Simulation summary

fcc Cu(111) / D019 Al3Y(0001) junction, listed from the bottom up, matched at 19:3 surface cells, strained by up to 0.5%, each crystal's close-packed rows turned from the last one's by 7° / RPBE (remark: the same calculation in r2SCAN missed its lab check; an idealized interface) / work of adhesion between the lower Cu and the upper Al3Y: 2.01 J m-2
gas-phase reaction Li(OiPr) → LiH + Me2CO / r2SCAN-D4//ωB97M-V (remark: not checked against measurements; the saddle lies below the separated products) / H_TS − H_reactants at 298 K, single step: 106.5 kJ mol⁻¹
Li/Si co-substituted wurtzite AlN with cation-site fractions of 2.08% Li and 4.17% Si, stress-free, one quasi-random Al45Si2LiN48 cell / HSE06 / longitudinal bulk acoustic wave velocity along the c axis, open circuit: 11.07 km/s
Al cluster with 4 atoms on θ-TaN(0001), the next N sites being fully occupied by NH, lowest heaped or upright form / PBEsol (remark: an idealized termination) / shortest Al-Al distance in the cluster: 2.64 angstrom / shortest bond length to surface N: 1.91 angstrom / total Bader charge of the cluster: 4.28 e / net Hirshfeld spin moment of the cluster: 0.7 μB / cluster–substrate binding energy excluding the relaxation of the detached cluster (positive = bound): 6.65 eV